First-principles data

HfNi4S4 (space group I-42m) by LDA -> DOS near EF (about ±0.2 eV) 0.846 states/eV per atom
CH8N4O4S (space group P-1) by r²SCAN+rVV10 -> calculated Eg 5.8 eV
HgBr (space group I4/mmm), in the unit cell of HgCl by r²SCAN+rVV10 -> electron effective mass 0.27 m_0
C8H18N2Te4 (space group C2/m) by HSE06+D3(BJ) -> electron effective mass 1.20 m_0
CaCoS2O8 (space group C2/m), +0.5% uniaxial strain parallel to [100] by PBEsol -> V/N 12 Å^3/atom
TaCd (space group Cmme) by WC -> DOS near EF (about ±0.2 eV) 0.515 states/eV per atom, avg. Fermi velocity vF 4.962 10⁵ m/s
ordered Ba0.5Ca0.5F (space group R-3m) by LDA -> lowest optical phonon frequency at Γ (imaginary shown as negative) 109.0 cm⁻¹
MgZrPd2 (space group P63/mmc) by LDA -> V/N 17 Å^3/atom